crystal, space group, functional, result
tetragonal Li2BaZn2O4, P4/m, DFT-r2SCAN, volumetric mass density 5.28 g/cm^3; E_hull (compound itself excluded from the hull) 8 meV atom⁻¹; crystal binding energy relative to isolated atoms 4.20 eV/atom
hexagonal Fe3GaSe6, P63, DFT-r2SCAN, volumetric mass density 4.77 g/cm^3; crystal binding energy relative to isolated atoms 3.54 eV/atom